With ωB97M-V//ωB97X-D3(BJ), we obtain for gaseous ZrMeF2 (name: difluoro(methyl)zirconium) a Zr 4d weight in the hole orbital created by vertical ionization of 62 %, a Zr 5s weight in the hole orbital created by vertical ionization of 30 %, a share of the vertical-ionization hole orbital not accounted for by the isolated atoms' occupied shells of 5 % and a root-mean-square (RMS) radius of the orbital from which the electron is removed in vertical ionization of 1.6 Å.
With LAK on r2SCAN geometries, we obtain for an In atom (bonded to 6 O; 3.86 Å from the defect) at an O vacancy holding one H (charge -1; as H on metal; the missing O was bonded to 2 In and 2 Zn; nearest metals Zn at 1.9 Å, Zn at 2.0 Å, In at 2.2 Å, In at 2.4 Å and Zn at 3.3 Å) in amorphous indium zinc oxide with an atomic In:Zn ratio of 1:2 (remark: such values missed their lab check, which had only other elements; a learned potential made the glass; it may ionize in a larger cell; metals trap two of the electrons, and in HSE06 such forms are almost never as stable as charge +1; the sign means little, as η is near 1) a ¹¹⁵In NMR quadrupolar coupling parameter C_Q of 89 MHz.